DFT (PBEsol) run on ordered In₀.₅Ga₀.₅Sb (P3m1) finished: lowest optical phonon at the zone centre (negative if imaginary) = 30.75 cm⁻¹
PET-OMat-S (machine-learned potential) run on Ta3GeSi5 (C2) finished: lowest optical phonon at the zone centre (negative if imaginary) = 102.0 cm⁻¹
PET-OMat-S (machine-learned potential) run on In2Al3P2As3 (R3m) finished: lowest optical phonon at the zone centre (negative if imaginary) = 37.64 cm⁻¹
PET-OMat-S (machine-learned potential) run on BaCuCoAs2 (I-4m2) finished: lowest optical phonon at the zone centre (negative if imaginary) = 76.41 cm⁻¹
DFT (PBE) run on TaNbCP (P-6m2) finished: lowest optical phonon at the zone centre (negative if imaginary) = 114.2 cm⁻¹
DFT (PBEsol) run on ordered ThSi₀.₅Ge₀.₅ (Pmc2₁) finished: lowest optical phonon at the zone centre (negative if imaginary) = 69.66 cm⁻¹
PET-OMat-S (machine-learned potential) run on GdYN₂ (P4/mmm) finished: lowest optical phonon at the zone centre (negative if imaginary) = 118.5 cm⁻¹
DFT (PBEsol) run on Cd2HgSeTe2 (P3m1) finished: lowest optical phonon at the zone centre (negative if imaginary) = 22.36 cm⁻¹
PET-OMat-S (machine-learned potential) run on Ti₃Pt₃Ge₂Si (P3m1) finished: lowest optical phonon at the zone centre (negative if imaginary) = 64.34 cm⁻¹
PET-OMAD-S (machine-learned potential) run on WMoGe2Si2 (P4mm) finished: lowest optical phonon at the zone centre (negative if imaginary) = 130.8 cm⁻¹
DFT (PBEsol) run on TaNbCN (P3m1) finished: lowest optical phonon at the zone centre (negative if imaginary) = 149.4 cm⁻¹
PET-OMat-S (machine-learned potential) run on Hf₃ZrCN (Amm2) finished: lowest optical phonon at the zone centre (negative if imaginary) = 49.70 cm⁻¹
SevenNet-l3i5 (machine-learned potential) run on Ta₂BP (R-3m) finished: lowest optical phonon at the zone centre (negative if imaginary) = 114.5 cm⁻¹
DFT (PBEsol) run on ordered Mg₀.₅Hg₀.₂₅Zn₀.₂₅Se (Cm) finished: lowest optical phonon at the zone centre (negative if imaginary) = 27.80 cm⁻¹
MACE-MPA-0 (machine-learned potential) run on InAl2P2As (P3m1) finished: lowest optical phonon at the zone centre (negative if imaginary) = 55.82 cm⁻¹
r2SCAN meta-GGA run on ordered Sc₀.₈Al₀.₂N (C2/m) finished: lowest optical phonon at the zone centre (negative if imaginary) = 198.0 cm⁻¹